Calculated properties

Crystal & Symmetry & Case & Functional & Remark & Largest spin moment on one atom [μB] \\
\hline
MnCs$_2$S$_2$ & No. 72 & +1.5% uniaxial strain along [001] & WC & - & 4.292 \\
MnTiSr$_2$O$_6$ & No. 123 & - & RPBE & not the ground state & 2.769 \\
Ni$_3$LiCs$_2$F$_{12}$ & No. 12 & - & PBE+U & - & 1.080 \\
RuPbO$_2$S & No. 123 & - & DFT-PBEsol & doubtful & 0.001 \\